wurtzite GaN (space group P63mc), interstitial Co, charge +2, spin 3/2, about C3v symmetry, nucleus: Ga with 4 N at 1.90 to 2.02 Å and 1 Co at 2.58 Å, 2.58 Å from the atom with the most spin, mean of 3 alike by PBEsol on HSE06 geometries (remark: the isotropic part lacks core polarization) -> gallium-69 contact hyperfine constant -5.53 MHz, Ga-69 dipolar hyperfine constant A_dip (A∥ = A_iso + 2A_dip) 0.59 MHz